Calculated properties

Al(N(CH3)2)Cl surface species on NiAl(110) whose outermost layer consists of Al and Ni atoms | r2SCAN+rVV10//rev-vdW-DF2 (remark: the same calculation in rev-vdW-DF2 missed its lab check) | energy of formation from Al(s), CH4(g), NH3(g), HCl(g) and H2(g) -1.35 eV
adsorbate-free Ge(100) with buckled Ge-Ge dimers in a p(2×2) arrangement, N atom (in C2H6N; bonded to 2 C, and to Ge of the surface) of the adsorbed product of the step Hf(NMe2)4 → Hf(NMe2)3* + NMe2*, coverage 0.78 per nm² | r2SCAN on r2SCAN+rVV10 geometries (remark: the product may have lower forms) | Q_Bader of N (ground state) -1.28 e | Bader charge of N with the core hole (hole charge included) -1.20 e | ΔN_Bader of the adsorbate (core-hole state minus ground state, overestimates charge transfer) 0.32